Simulation summary

SrFeCoGe$_{2}$ in I-4m2 by r²SCAN => quadrupole coupling size (Ge) 56.8 MHz, highest NQR line (Ge) 9.37 MHz
Sc$_{8}$TiGa$_{2}$ in C2/m by r²SCAN => quadrupole coupling size (Ga) 3.54 MHz, highest NQR line (Ga) 1.97 MHz
La$_{2}$PdPt in R-3m by r²SCAN => quadrupole coupling size (Pd) 10.6 MHz, highest NQR line (Pd) 3.18 MHz
Ca2CoTiO6 in P21/c by r2SCAN+U => quadrupole coupling size (Co) 135 MHz, highest NQR line (Co) 28.7 MHz, field gradient Vzz (Ti) 0.40 ×10²¹ V/m², field gradient's asymmetry (Ti) 0.31, quadrupole coupling size (Ti) 2.41 MHz, highest NQR line (Ti) 0.510 MHz
Ba$_{2}$Mn$_{2}$As$_{2}$O in C2/m by r²SCAN => quadrupole coupling size (Mn) 13.5 MHz, highest NQR line (Mn) 3.69 MHz, field gradient Vzz (As) -1.49 ×10²¹ V/m², field gradient's asymmetry (As) 0.01, quadrupole coupling size (As) 11.2 MHz, highest NQR line (As) 5.59 MHz
LaSc$_{2}$Fe$_{9}$ in R-3m by r²SCAN => quadrupole coupling size (Sc) 2.29 MHz, highest NQR line (Sc) 0.490 MHz
LaNiRhZn in R3m by r²SCAN => quadrupole coupling size (Ni) 22.7 MHz, highest NQR line (Ni) 11.3 MHz, field gradient Vzz (Rh) 12.1 ×10²¹ V/m², field gradient's asymmetry (Rh) 0.00, field gradient Vzz (Zn) 8.87 ×10²¹ V/m², field gradient's asymmetry (Zn) 0.00
La$_{2}$Pt$_{3}$CuZn$_{4}$ in P-4m2 by r²SCAN => quadrupole coupling size (Cu) 15.8 MHz, highest NQR line (Cu) 7.92 MHz
Zr$_{3}$Rh$_{2}$CuAl$_{3}$ in P-62m by r²SCAN => quadrupole coupling size (Al) 5.42 MHz, highest NQR line (Al) 1.45 MHz
ordered Hf$_{0.5}$Ti$_{0.5}$N in P4/mmm by r²SCAN => quadrupole coupling size (Ti) 2.90 MHz, highest NQR line (Ti) 0.621 MHz
Nb$_{2}$Mo$_{8}$Mn in C2/m by r²SCAN => quadrupole coupling size (Mn) 2.54 MHz, highest NQR line (Mn) 0.743 MHz
Y$_{3}$Pd$_{2}$In in P4/mmm by r²SCAN => quadrupole coupling size (In) 180 MHz, highest NQR line (In) 29.9 MHz
Eu2NiH6 in I4/mmm by r²SCAN => quadrupole coupling size (Ni) 5.46 MHz, highest NQR line (Ni) 2.73 MHz
ZrZnGaAl in Pmmm by r²SCAN => quadrupole coupling size (Zn) 14.3 MHz, highest NQR line (Zn) 4.12 MHz, field gradient Vzz (Ga) 8.39 ×10²¹ V/m², field gradient's asymmetry (Ga) 0.04, quadrupole coupling size (Ga) 34.7 MHz, highest NQR line (Ga) 17.4 MHz
C18H16N2S2 in P21/c by r2SCAN+rVV10 => quadrupole coupling size (S) 38.2 MHz, highest NQR line (S) 20.9 MHz
CrPt$_{6}$Ga in P4/mmm by r²SCAN => quadrupole coupling size (Ga) 0.850 MHz, highest NQR line (Ga) 0.425 MHz